[MS-PBEl] tetragonal HfTaAg (100) in P4/nmm, 13.5 Å film (remark: doubtful: it includes the strain energy of another functional's geometry): specific surface energy = 2.0 J/m2
[MS0] monoclinic TaMo (100) in C2/m, 15.9 Å film (remark: doubtful: it includes the strain energy of another functional's geometry): specific surface energy = 3.1 J/m2
[PET-OMAD-S (machine-learned potential)] Y2Pt2Bi in P4/mbm, (100) surface, 15.8 Å film: specific surface energy = 1.2 J/m2
[MACE-MPA-0 (machine-learned potential)] tetragonal YCoRuGe2 (100) in I-4m2, 8.1 Å film: specific surface energy = 1.6 J/m2
[SevenNet-0 (machine-learned potential)] tetragonal Au2Ag2SnBi (100) in I4mm, 8.3 Å film: specific surface energy = 0.5 J/m2
[LDA] hexagonal Sc3CoAl3Sn2 (10-10) in P-62m, 18.0 Å film (remark: doubtful: it includes the strain energy of another functional's geometry): specific surface energy = 1.3 J/m2
[r2SCAN] orthorhombic CdHg2S3 (100) in Imm2, 8.3 Å film: specific surface energy = 0.3 J/m2
[LDA] Sc2Cu2In in P4/mbm, (100) surface, 3.6 Å film (remark: doubtful: it includes the strain energy of another functional's geometry): specific surface energy = 1.7 J/m2
[BEEF-vdW] tetragonal AgCu3 (110) in P4/mmm, 7.6 Å film (remark: doubtful: it includes the strain energy of another functional's geometry): specific surface energy = 1.1 J/m2
[PBEsol] orthorhombic cadmium sulfide (CdS) in Pmmn, (010)-oriented surface, 19.1 Å film: specific surface energy = 0.3 J/m2
[PBEsol] orthorhombic La2Ni2Au (110) in Cmmm, 11.3 Å film: specific surface energy = 1.3 J/m2
[HISS] orthorhombic Sc3Se2S (001) in Immm, 11.4 Å film (remark: doubtful: it includes the strain energy of another functional's geometry): specific surface energy = 0.7 J/m2